[DFT-r2SCAN] strontium calcium tin oxide (SrCa2SnO) (space group P4/mmm): D_calc = 4.18 g/cc, cohesive energy of the solid = 4.16 eV/atom, total DOS at the Fermi energy = 0.005 per eV per atom
[DFT-r2SCAN] (100) cubic perovskite SrTaO3 surface (space group Pm-3m): workfunction = 2.47 eV